According to PET-OMAD-S+D3(BJ) (machine-learned potential), kochkarite (PbBi$_{4}$Te$_{7}$) (+1.5% (0001) biaxial strain) has an E(ε) − E(0) of 1.675 meV atom⁻¹ and a mean biaxial stress (tension positive) of 0.570 GPa.

At the PET-OMat-S (machine-learned potential) level, CeZrNi$_{4}$ in F-43m, #216 (-1% (001) biaxial strain) shows an E(ε) − E(0) of 1.377 meV atom⁻¹ and a mean biaxial stress (tension positive) of -1.554 GPa.

At the PET-OMAD-S (machine-learned potential) level, NbO$_{2}$ in C2/m, #12 (-3% uniaxial deformation along [001]) (remark: doubtful: it relaxed to a cell whose proportions differ from the given one's by over 8%) shows an E(ε) − E(0) of -1.003 meV atom⁻¹ and a uniaxial stress (tension positive) of -4.375 GPa.

According to PET-OMat-S (machine-learned potential), Te$_{3}$MoO$_{12}$ in R-3, #148 (+1% biaxial (0001) strain at constant perpendicular cell length) has an E(ε) − E(0) of 1.866 meV atom⁻¹ and a mean biaxial stress (tension positive) of 2.295 GPa.

At the PET-OMat-S (machine-learned potential) level, Fe3Ni5Zn2 in P4/mmm (-1.5% biaxial strain in the (001) plane) shows an E(ε) − E(0) of 2.767 meV atom⁻¹ and a mean biaxial stress (tension positive) of -2.639 GPa.

At the rigid-ion Morse (force field) level, BaSrZrSnO$_{6}$ in F-43m, #216 (-1% (001) biaxial strain) shows an E(ε) − E(0) of 3.279 meV atom⁻¹ and a mean biaxial stress (tension positive) of -3.797 GPa.

According to MACE-MPA-0 (machine-learned potential), Mn2CoNiSb2 in R3m (+1.6% biaxial strain in the (11-20) plane) has an E(ε) − E(0) of 5.506 meV atom⁻¹ and a mean biaxial stress (tension positive) of 3.113 GPa.

According to MEAM (force field), Fe$_{4}$Ni$_{3}$ in Immm, #71 (-2.4% (001) biaxial strain) has an E(ε) − E(0) of 15.31 meV atom⁻¹ and a mean biaxial stress (tension positive) of -9.057 GPa.

According to PET-OMAD-S+D3(BJ) (machine-learned potential), 1T-HfS2 in P-3m1 (-1.5% biaxial strain in the (0001) plane) has an E(ε) − E(0) of 4.753 meV atom⁻¹ and a mean biaxial stress (tension positive) of -2.571 GPa.

According to PBEsol, FeZn13 in C2/m (+0.8% biaxial strain in the (001) plane) (remark: doubtful) has an E(ε) − E(0) of 0.933 meV atom⁻¹.

According to GFN1-xTB (tight binding), InGaAlP3 in P3m1 (+1.5% biaxial strain in the (11-20) plane) has an E(ε) − E(0) of 4.314 meV atom⁻¹ and a mean biaxial stress (tension positive) of 1.984 GPa.

According to PET-OMAD-S (machine-learned potential), K$_{3}$BiNb$_{2}$O$_{9}$ in P4mm, #99 (+2.4% (001) biaxial strain) has an E(ε) − E(0) of 16.44 meV atom⁻¹ and a mean biaxial stress (tension positive) of 7.759 GPa.